Computed values

DD-PBE0 on HSE06 geometries gives W_i in 4H-silicon carbide (4H polytype, charge +3, spin 1/2, about Cs symmetry, nucleus: Si with 4 C at 1.83 to 1.99 Å and 1 W at 2.50 Å, 2.5 Å from the atom with the most spin, mean of 2 alike) (remark: the isotropic part lacks core polarization) a ²⁹Si Fermi contact term of 11.4 MHz and an axial component b of the ²⁹Si hyperfine tensor (A∥ = a + 2b) of -1.14 MHz. DD-PBE0 on HSE06 geometries predicts that the H_i-Si_N complex in beta-silicon nitride (charge -1, spin 1/2, on the N site with 3 Si at a mean 1.74 Å, about C1 symmetry, nucleus: Si with 4 N at 1.70 to 1.74 Å, 4.05 Å from the atom with the most spin) (remark: this charge is never the stable one; the isotropic part lacks core polarization) has a ²⁹Si Fermi contact term of -17.5 MHz and an axial component b of the ²⁹Si hyperfine tensor (A∥ = a + 2b) of -0.81 MHz. PBEsol on HSE06 geometries predicts that Mg on Si's site in diamond cubic Si (Fd-3m) (charge 0, spin 1, about C3v symmetry, nucleus: Si with 4 Si at 2.35 to 2.36 Å, 3.69 Å from the atom with the most spin, mean of 6 alike) (remark: the isotropic part lacks core polarization) has a ²⁹Si Fermi contact term of -5.97 MHz and an axial component b of the ²⁹Si hyperfine tensor (A∥ = a + 2b) of -2.02 MHz. PBEsol on HSE06 geometries gives the H_i-F_i complex in quartz (silica) (P3_221) (charge +1, spin 1/2, about C1 symmetry, nucleus: Si with 4 O at 1.60 to 1.63 Å, 3.06 Å from the atom with the most spin) (remark: HSE06, which gave the structure, may spread the hole too far; the isotropic part lacks core polarization) a ²⁹Si Fermi contact term of 3.24 MHz and an axial component b of the ²⁹Si hyperfine tensor (A∥ = a + 2b) of -0.79 MHz. HSE06 gives Si_i in zinc-blende Si0.5Ge0.5 (F-43m) (an ordered alloy, charge +1, spin 1/2, about C1 symmetry, nucleus: Si with 1 Si at 2.34 Å and 3 Ge at 2.40 to 2.41 Å, 3.39 Å from the atom with the most spin) (remark: this charge is never the stable one; sensitive to the k-mesh; the isotropic part lacks core polarization) a ²⁹Si Fermi contact term of -30.7 MHz and an axial component b of the ²⁹Si hyperfine tensor (A∥ = a + 2b) of -1.48 MHz.